1T-SnSe2 (space group P-3m1), +1.5% uniaxial strain along [11-20] by revM11 => calculated band gap 5.2 eV; vs experimental value: SnSe2 (P-3m1): band gap = 1.0 eV (n-type)
KAcPb2Se4 (space group I4/mmm) by HSE06 => calculated band gap 1.5 eV
Rb2ZrBr6 (space group Fm-3m) by rev-vdW-DF2 => calculated smallest direct gap 2.567 eV
Ga3BAsSb2P (space group Pm) by PBEsol => bulk modulus 69 GPa